Calculated properties

## Y$_2$AlSnGe$_2$(100) surface [C2/m], 10.4 Å thick film
AM05 results
remark: doubtful: it includes the strain energy of another functional's geometry
surface formation energy: 1.23 J/m²